Simulation summary

Within r²SCAN+SOC, RbSb2 [C2/m, No. 12] (remark: The undoped crystal's own electrons and holes change the coefficient by 10 μV/K or more up to 10¹⁸ per cm³ at 600 K and up to 10¹⁹ at 900 K, and the second set's often at heavier doping and lower temperature too. Those values, of which some even have their sign reversed, hang on the gap, and on giving electrons and holes the same relaxation time. r2SCAN usually makes a gap too narrow. HSE06 gives these bands a gap of 0.83 eV) is found to have an intrinsic Seebeck coefficient at room temperature with DOS scattering of -606 μV/K, an intrinsic Seebeck coefficient at 600 K with DOS scattering of -66 μV/K and an intrinsic Seebeck coefficient at 900 K with DOS scattering of 45 μV/K.
Bi4GeSe7 [P-3m1] was studied in r²SCAN+SOC (remark: The undoped crystal's own electrons and holes change the coefficient by 10 μV/K or more up to 10¹⁸ per cm³ at 300 K, up to 10¹⁹ at 600 K and up to 10²⁰ at 900 K, and the second set's often at heavier doping and lower temperature too. Those values, of which some even have their sign reversed, hang on the gap, and on giving electrons and holes the same relaxation time. r2SCAN usually makes a gap too narrow. HSE06 gives these bands a gap of 0.23 eV), where its intrinsic Seebeck coefficient at room temperature with DOS scattering equals -132 μV/K, its intrinsic Seebeck coefficient at 600 K with DOS scattering equals -116 μV/K and its intrinsic Seebeck coefficient at 900 K with DOS scattering equals -94 μV/K.
filled skutterudite ThFe4P12 was studied in r²SCAN+SOC (remark: The undoped crystal's own electrons and holes change the coefficient by 10 μV/K or more up to 10¹⁸ per cm³ at 900 K, and the second set's often at heavier doping and lower temperature too. Those values hang on the gap, and on giving electrons and holes the same relaxation time. r2SCAN usually makes a gap too narrow. HSE06 gives these bands a gap of 1.05 eV), where its intrinsic Seebeck coefficient at 600 K with DOS scattering equals 619 μV/K and its intrinsic Seebeck coefficient at 900 K with DOS scattering equals 400 μV/K.
Within r²SCAN+SOC, Ni2W(CN)8 [I4/mcm, No. 140] (remark: The undoped crystal's own electrons and holes change the coefficient by 10 μV/K or more up to 10¹⁸ per cm³ at 900 K, and the second set's often at heavier doping and lower temperature too. Those values hang on the gap, and on giving electrons and holes the same relaxation time. r2SCAN usually makes a gap too narrow) is found to have an intrinsic Seebeck coefficient at 600 K with DOS scattering of 602 μV/K and an intrinsic Seebeck coefficient at 900 K with DOS scattering of 427 μV/K.
CeMg2Si2-type BaPd2As2 was studied in r²SCAN+SOC (remark: The undoped crystal's own electrons and holes change the coefficient by 10 μV/K or more up to 10²¹ per cm³ at 300 K, up to 10²¹ at 600 K and up to 10²¹ at 900 K, and the second set's often at heavier doping and lower temperature too. Those values, of which some even have their sign reversed, hang on the overlap, and on giving electrons and holes the same relaxation time. r2SCAN can close a real gap), where its intrinsic Seebeck coefficient at room temperature with DOS scattering equals -23 μV/K, its intrinsic Seebeck coefficient at 600 K with DOS scattering equals -37 μV/K and its intrinsic Seebeck coefficient at 900 K with DOS scattering equals -45 μV/K.
WMoSe4 [P-3m1] was studied in HSE06+SOC, where its intrinsic Seebeck coefficient at 900 K with DOS scattering equals 479 μV/K.
ScAgGe [P-62m, No. 189] was studied in r²SCAN+SOC (remark: The undoped crystal's own electrons and holes change the coefficient by 10 μV/K or more up to 10²⁰ per cm³ at 300 K, up to 10²¹ at 600 K and up to 10²¹ at 900 K, and the second set's often at heavier doping and lower temperature too. Those values, of which some even have their sign reversed, hang on the overlap, and on giving electrons and holes the same relaxation time. r2SCAN can close a real gap. HSE06 gives these bands no gap), where its intrinsic Seebeck coefficient at room temperature with DOS scattering equals -17 μV/K, its intrinsic Seebeck coefficient at 600 K with DOS scattering equals 4 μV/K and its intrinsic Seebeck coefficient at 900 K with DOS scattering equals 18 μV/K.
Within HSE06+SOC, Y3Ag3SnS8 [R-3m] is found to have an intrinsic Seebeck coefficient at 600 K with DOS scattering of -730 μV/K and an intrinsic Seebeck coefficient at 900 K with DOS scattering of -490 μV/K.
Within HSE06+SOC, rhombohedral bismuth iodide is found to have an intrinsic Seebeck coefficient at 900 K with DOS scattering of -937 μV/K.
Ta2Rh2InSb [I-42d, No. 122] was studied in HSE06+SOC, where its intrinsic Seebeck coefficient at 600 K with DOS scattering equals -264 μV/K and its intrinsic Seebeck coefficient at 900 K with DOS scattering equals -294 μV/K.
Within HSE06+SOC, ordered CdTe0.5Se0.5 [I-42d, No. 122] is found to have an intrinsic Seebeck coefficient at 900 K with DOS scattering of -712 μV/K.
Within r²SCAN+SOC, AgAlTeSe [I212121, No. 24] is found to have an intrinsic Seebeck coefficient at 900 K with DOS scattering of -824 μV/K.
CaAu2GeSe4 [I222, No. 23] was studied in HSE06+SOC, where its intrinsic Seebeck coefficient at 900 K with DOS scattering equals -198 μV/K.
PbSn3Te4 [Cmmm] was studied in HSE06+SOC, where its intrinsic Seebeck coefficient at room temperature with DOS scattering equals 66 μV/K, its intrinsic Seebeck coefficient at 600 K with DOS scattering equals 53 μV/K and its intrinsic Seebeck coefficient at 900 K with DOS scattering equals 42 μV/K.
scandium(III) telluride (Sc2Te3) [P21/m, No. 11] was studied in HSE06+SOC, where its intrinsic Seebeck coefficient at room temperature with DOS scattering equals 832 μV/K, its intrinsic Seebeck coefficient at 600 K with DOS scattering equals 447 μV/K and its intrinsic Seebeck coefficient at 900 K with DOS scattering equals 315 μV/K.
ordered ZnSnSb1.5As0.5 [C2, No. 5] was studied in HSE06+SOC, where its intrinsic Seebeck coefficient at room temperature with DOS scattering equals -587 μV/K, its intrinsic Seebeck coefficient at 600 K with DOS scattering equals -290 μV/K and its intrinsic Seebeck coefficient at 900 K with DOS scattering equals -192 μV/K.
Ba3Hf2S7 [I4/mmm] was studied in r²SCAN+SOC (remark: The undoped crystal's own electrons and holes change the coefficient by 10 μV/K or more up to 10¹⁸ per cm³ at 900 K, and the second set's often at heavier doping and lower temperature too. Those values hang on the gap, and on giving electrons and holes the same relaxation time. r2SCAN usually makes a gap too narrow. HSE06 gives these bands a gap of 1.49 eV), where its intrinsic Seebeck coefficient at 600 K with DOS scattering equals -874 μV/K and its intrinsic Seebeck coefficient at 900 K with DOS scattering equals -602 μV/K.
MgHg2Cd2Te5 [I-4m2] was studied in r²SCAN+SOC (remark: The undoped crystal's own electrons and holes change the coefficient by 10 μV/K or more up to 10¹⁸ per cm³ at 600 K and up to 10¹⁹ at 900 K, and the second set's often at heavier doping and lower temperature too. Those values, of which some even have their sign reversed, hang on the gap, and on giving electrons and holes the same relaxation time. r2SCAN usually makes a gap too narrow. HSE06 gives these bands a gap of 0.77 eV), where its intrinsic Seebeck coefficient at room temperature with DOS scattering equals -764 μV/K, its intrinsic Seebeck coefficient at 600 K with DOS scattering equals -372 μV/K and its intrinsic Seebeck coefficient at 900 K with DOS scattering equals -243 μV/K.
Within r²SCAN+SOC, LaCuTeS [P21/c, No. 14] (remark: The undoped crystal's own electrons and holes change the coefficient by 10 μV/K or more up to 10¹⁸ per cm³ at 600 K and up to 10¹⁹ at 900 K, and the second set's often at heavier doping and lower temperature too. Those values hang on the gap, and on giving electrons and holes the same relaxation time. r2SCAN usually makes a gap too narrow. HSE06 gives these bands a gap of 0.87 eV) is found to have an intrinsic Seebeck coefficient at room temperature with DOS scattering of 214 μV/K, an intrinsic Seebeck coefficient at 600 K with DOS scattering of 35 μV/K and an intrinsic Seebeck coefficient at 900 K with DOS scattering of -23 μV/K.
Within HSE06+SOC, Ag3PSe4 [Pmn21, No. 31] is found to have an intrinsic Seebeck coefficient at 900 K with DOS scattering of -752 μV/K.
BaLaCuTe2Se [Cmcm, No. 63] was studied in r²SCAN+SOC (remark: The undoped crystal's own electrons and holes change the coefficient by 10 μV/K or more up to 10¹⁸ per cm³ at 900 K, and the second set's often at heavier doping and lower temperature too. Those values hang on the gap, and on giving electrons and holes the same relaxation time. r2SCAN usually makes a gap too narrow. HSE06 gives these bands a gap of 1.22 eV), where its intrinsic Seebeck coefficient at 600 K with DOS scattering equals -474 μV/K and its intrinsic Seebeck coefficient at 900 K with DOS scattering equals -411 μV/K.
Ca3Mg2Cu2As4 [P-3m1, No. 164] was studied in HSE06+SOC, where its intrinsic Seebeck coefficient at 600 K with DOS scattering equals 604 μV/K and its intrinsic Seebeck coefficient at 900 K with DOS scattering equals 436 μV/K.
Y4C3 [I-43d, No. 220] was studied in r²SCAN+SOC (remark: The undoped crystal's own electrons and holes change the coefficient by 10 μV/K or more up to 10¹⁸ per cm³ at 900 K, and the second set's often at heavier doping and lower temperature too. Those values hang on the gap, and on giving electrons and holes the same relaxation time. r2SCAN usually makes a gap too narrow. HSE06 gives these bands a gap of 1.13 eV), where its intrinsic Seebeck coefficient at 600 K with DOS scattering equals 237 μV/K and its intrinsic Seebeck coefficient at 900 K with DOS scattering equals 219 μV/K.
Within HSE06+SOC, molybdenum dinitride (MoN2) [P-6m2, No. 187] is found to have an intrinsic Seebeck coefficient at 600 K with DOS scattering of 740 μV/K and an intrinsic Seebeck coefficient at 900 K with DOS scattering of 509 μV/K.
AgCuCdSiTe4 [I-4, No. 82] was studied in HSE06+SOC, where its intrinsic Seebeck coefficient at 600 K with DOS scattering equals -766 μV/K and its intrinsic Seebeck coefficient at 900 K with DOS scattering equals -493 μV/K.
IrGa2 [Cmcm, No. 63] was studied in HSE06+SOC, where its intrinsic Seebeck coefficient at room temperature with DOS scattering equals 1 μV/K, its intrinsic Seebeck coefficient at 600 K with DOS scattering equals 4 μV/K and its intrinsic Seebeck coefficient at 900 K with DOS scattering equals 7 μV/K.
Ba3Al3P5 [R-3c] was studied in r²SCAN+SOC, where its intrinsic Seebeck coefficient at 900 K with DOS scattering equals 245 μV/K.
Within HSE06+SOC, AgAl5Te8 [P-42m, No. 111] is found to have an intrinsic Seebeck coefficient at 900 K with DOS scattering of -573 μV/K.
chalcopyrite magnesium silicon phosphide [I-42d, No. 122] was studied in r²SCAN+SOC, where its intrinsic Seebeck coefficient at 900 K with DOS scattering equals -868 μV/K.
ordered W0.5Mo0.5S2 [Amm2, No. 38] was studied in r²SCAN+SOC (remark: The undoped crystal's own electrons and holes change the coefficient by 10 μV/K or more up to 10¹⁸ per cm³ at 900 K, and the second set's often at heavier doping and lower temperature too. Those values hang on the gap, and on giving electrons and holes the same relaxation time. r2SCAN usually makes a gap too narrow. HSE06 gives these bands a gap of 1.49 eV), where its intrinsic Seebeck coefficient at 600 K with DOS scattering equals 599 μV/K and its intrinsic Seebeck coefficient at 900 K with DOS scattering equals 478 μV/K.
Ta3S2 [Aem2, No. 39] was studied in r²SCAN+SOC (remark: The undoped crystal's own electrons and holes change the coefficient by 10 μV/K or more up to 10²⁰ per cm³ at 300 K, up to 10²⁰ at 600 K and up to 10²¹ at 900 K, and the second set's often at heavier doping and lower temperature too. Those values hang on the overlap, and on giving electrons and holes the same relaxation time. r2SCAN can close a real gap. HSE06 gives these bands no gap), where its intrinsic Seebeck coefficient at room temperature with DOS scattering equals -23 μV/K, its intrinsic Seebeck coefficient at 600 K with DOS scattering equals -23 μV/K and its intrinsic Seebeck coefficient at 900 K with DOS scattering equals -13 μV/K.
Within HSE06+SOC, LaH3 [Fm-3m] is found to have an intrinsic Seebeck coefficient at room temperature with DOS scattering of 358 μV/K, an intrinsic Seebeck coefficient at 600 K with DOS scattering of 219 μV/K and an intrinsic Seebeck coefficient at 900 K with DOS scattering of 170 μV/K.